First-principles data

DFT-PBEsol predicts that a Cu-on-Co substitution (6-fold site) in cubic Zr<sub>4</sub>Co<sub>7</sub>Si<sub>6</sub> in Im-3m, #229 (substitution level 1/14) has an energy of substitution of 1.44 eV.

DFT-r2SCAN gives a Sn-on-B substitution (3-fold site) in BIBO (BiBO) (substitution level 1/12) an energy of substitution of 4.80 eV.

BLYP predicts that Sr substituting for Na (13-fold site) in Na2BaSi4 in Ima2 (1 in 8) (remark: doubtful: it includes the strain energy of another functional's geometry) has an energy of substitution of -0.13 eV.

AM05 gives La substituting for Ba (site 1 of 2) in BaNbO3 in P63/mmc (1 in 6) an energy of substitution of 0.38 eV.

BLYP gives an I-on-Te substitution (site 4 of 4) in monoclinic SnGe<sub>4</sub>SeTe<sub>4</sub> in Cm, #8 (substitution level 1/12) (remark: doubtful: it includes the strain energy of another functional's geometry) an energy of substitution of 0.80 eV.

MACE-MPA-0 (machine-learned potential) predicts that a Nb-for-W substitution (Nb_{W}) in VWS4 in P-6m2 (1 in 4) (remark: doubtful: it includes the strain energy of another functional's geometry) has an energy of substitution of -0.48 eV.

PET-MAD-S 1.6 (machine-learned potential) predicts that a Sb-on-Ge substitution (site 2 of 3) in monoclinic Si<sub>5</sub>C<sub>2</sub>Ge<sub>3</sub> in Cm, #8 (substitution level 1/9) has an energy of substitution of 1.30 eV.

DFT-PBEsol gives I substituting for Cl in Ac2O2BrCl in P4mm (1 in 4) an energy of substitution of 1.21 eV.

SCAN predicts that a Sb-on-Cd substitution in CsNiCl3-type caesium cadmium bromide (substitution level 1/6) (remark: doubtful: it includes the strain energy of another functional's geometry) has an energy of substitution of 3.12 eV.

PET-OMat-S (machine-learned potential) predicts that a Nb-on-Zr substitution in cubic Zr<sub>4</sub>H<sub>7</sub>O in P-43m, #215 (substitution level 1/8) has an energy of substitution of 1.46 eV.

LAK predicts that substitutional Ir in palladium (Pd) (substitution level 1/27) (remark: doubtful: it includes the strain energy of another functional's geometry) has an energy of substitution of 0.70 eV.

DFT (LDA) predicts that a Te-on-Br substitution in monoclinic Ru<sub>2</sub>PS<sub>2</sub>Br in P2<sub>1</sub>, #4 (substitution level 1/4) (remark: doubtful) has an energy of substitution of 0.64 eV.